Calculated properties

Within r2SCAN, La2O6PdPt (space group C2/m, monoclinic) is found to have a C44 of 99.2 GPa, a C55 of 16.1 GPa, a C66 of 22.1 GPa, a C15 of 6.7 GPa, a C25 of -1.2 GPa and a C35 of 18.5 GPa.